Computed values

transition-state theory on rev-vdW-DF2//r²SCAN+rVV10 run on TiN(100) (clean surface), bis(cyclopentadienyl)dihydridomolybdenum adsorbed on a full inhibitor layer of aniline (bound by aniline → C6H6N* + ½ H2; 4.5 per nm²), in-plane cell area 1.78 nm² (remark: not checked against measurements; its electronic state is in doubt; with estimated vibrations) finished: log10 of the rate constant for non-dissociative desorption in s⁻¹ at 150 °C = 12.8
transition-state theory on r²SCAN+rVV10 run on bare Cu(111), reaction [C5HF6O2]* + Hf(NMe2)4 → NMe2* + [C5HF6O2]Hf(NMe2)3* (Hf(NMe2)4 = tetrakis(dimethylamido)hafnium) at a full inhibitor layer of hexafluoroacetylacetone (enol) (bound by Hhfac → C5HO2F6* + ½ H2; 2.7 per nm²), 1.48 nm² cell, gas at 10 Pa (remark: not checked against measurements; from a constrained structure, not a true saddle; with estimated vibrations) finished: log10 of the prefactor of the reaction from the adsorbed state in s⁻¹ at 250 °C = 9.9, log10 of the surface reaction rate constant relative to the adsorbed state, k in s⁻¹, T = 250 °C = -6.7
RPBE//rev-vdW-DF2 run on reaction CCHCHCCHC* → CHCCHCHC* + C* on Rh(111) precovered with 4.0 CO per nm², slab cell with a surface area of 1.01 nm² finished: reaction barrier measured from the adsorbed reactant = 1.24 eV, reverse E_a relative to isolated adsorbed products = 1.15 eV, transition-state destabilization relative to the clean surface, both energies referenced to the gas (positive = less stable) = 0.26 eV
r²SCAN + T-matrix and Boltzmann transport run on zinc-blende InAs in F-43m, F on As's site, neutral, F relaxed off the site, like an interstitial beside a vacancy, 1e20 defects/cm³ (remark: this method missed its lab check; the host's gap nearly or wholly closes in this functional; rough, as a distortion around the defect is nearly unstable) finished: phononic thermal conductivity k_ph at 200 K = 11.8 W/mK, phononic thermal conductivity k_ph at 400 K = 7.25 W/mK, phononic thermal conductivity k_ph at 600 K = 5.30 W/mK